| crystal | system | method | remark | ETS(covered) − ETS(clean), both relative to the gas phase [eV] |
|---|---|---|---|---|
| reaction Rh(EtCp)(cod)* → Rh(EtCp)* + cod* on Rh(111) precovered with 5.7 NH per nm² | 1.57 nm² cell, cod: 1,5-cyclooctadiene | r2SCAN+rVV10//rev-vdW-DF2 | the same calculation in rev-vdW-DF2 missed its lab check on clean surfaces' barriers; the barrier may be too high, as the path starts above the reactants' lowest state; the energy of spin polarization is rev-vdW-DF2's; DFT didn't follow the whole path; the slab's lower magnetic state isn't used; it binds differently on the clean surface; the clean surface's value is doubtful | 1.81 |
| the reaction H2* → 2 H* on Ru(0001) precovered with 11.8 F per nm² | 1.02 nm² cell | rev-vdW-DF2 | this method missed its lab check on clean surfaces' barriers; it binds differently on the clean surface | 1.00 |
| reaction Ir(EtCp)(cod)* → Ir(cod)* + (EtCp)* on Ir(211) precovered with 5.5 H per nm² | 1.82 nm² cell, cod: 1,5-cyclooctadiene | rev-vdW-DF2 | this method missed its lab check on clean surfaces' barriers; the barrier may be far too high, as the path may not begin at the reactant's lowest pose; the clean surface was searched harder than the layer; DFT didn't follow the whole path; it binds differently on the clean surface | 3.32 |
| the reaction HCOOH* → HCO* + OH* on Mo(110) precovered with 10.7 O per nm² | 1.12 nm² cell | optB88-vdW//rev-vdW-DF2 | the same calculation in rev-vdW-DF2 missed its lab check on clean surfaces' barriers; the layer has a lower arrangement that the search missed; the barrier may be far too high, as the path may not begin at the reactant's lowest pose; counts from the reactant's rearranged layer; the top may be too high, as its layer is in a higher form than the reactant's | 0.86 |